Computed values

PBEsol run on Sn2In3NiY3 (space group P-62m) finished: formation energy = -0.62 eV/atom
r²SCAN run on PtNb4Ta5 (space group P4/mmm) finished: formation energy = -0.15 eV/atom
LDA run on Cu8CaAs4 (space group I4/m) (remark: doubtful: it includes the strain energy of another functional's geometry) finished: formation energy = -0.12 eV/atom
r²SCAN run on PtLu2 (space group Pnma) finished: formation energy = -1.07 eV/atom
LDA run on GaNi4Fe2Mn (space group Amm2) (remark: doubtful: it includes the strain energy of another functional's geometry) finished: formation energy = -0.04 eV/atom
PBEsol run on CdK2GeSe4 (space group I-42m) finished: formation energy = -0.79 eV/atom
SevenNet-l3i5 (machine-learned potential) run on AgIn5 (space group P4/mmm) finished: formation energy = 0.00 eV/atom
SCAN run on PtHf2Se4Te2 (space group Cm) (remark: doubtful: it includes the strain energy of another functional's geometry) finished: formation energy = -0.94 eV/atom